Simulation summary

interstitial O near the Si(111)/SiO₂ interface, d = 5.6 Å from interface 2 into a-SiO₂, bonding: 2 Si (q = 0), 2 Si (q = -2) | r2SCAN (remark: one site in one model; shallow levels aren't counted; the defect moves or rebonds away from this site; its depth differs with its charge) | stable charge across the gap of Si: -2 e